1. AlCTi$_2$ (R3m): PBEsol volume per atom 13.6 Å³/atom
2. O$_7$PbZr$_3$ (P2$_1$/m): SevenNet-l3i5+D3(BJ) (machine-learned potential) volume per atom 15.1 Å³/atom
3. Bi$_3$NiPt (P2$_1$/m): LDA volume per atom 22.5 Å³/atom
4. BaMgRu2O8 (I-4): r2SCAN volume per atom 13.6 Å³/atom
5. CuF$_6$NiSr (C2): r2SCAN volume per atom 13.9 Å³/atom
6. CaS2C2O6F6 (R-3): LDA (remark: doubtful: it relaxed to a cell whose proportions differ from the given one's by over 8%) volume per atom 12.8 Å³/atom
7. CdMg$_2$Se$_4$Zn (Cm): r2SCAN volume per atom 26.0 Å³/atom
8. KB2PO6 (P-1): HSE06 volume per atom 10.7 Å³/atom